ordered Sn0.4Ge0.2Si0.4 [Imm2, orthorhombic], +2.4% uniaxial strain along [100] / GFN1-xTB (tight binding) / average volume per atom: 26.6 Å³/atom
Fe2CoNi2 [R-3m] / GGA-PBEsol / average volume per atom: 10.7 Å³/atom